When the TaF5* + Al* → TaF4* + AlF* step on Al-terminated Al3Ta(110) bearing an Al precoverage of 17.2 atoms per nm² (simulation cell of 1.4 nm² in the surface plane) is calculated with rev-vdW-DF2 (remark: the barrier may be too low, as DFT didn't follow the whole path; DFT didn't follow the whole path), the Ta-F distance in the transition state (breaking bond) is 1.97 Å, the F-Al distance in the transition state (forming bond) is 2.38 Å, the magnitude of the transition state's imaginary frequency (rigid slab) is 160 cm-1, the net Bader charge on the adsorbate in the transition state is -1.89 e and the zero-point correction to the forward barrier is 0.00 eV.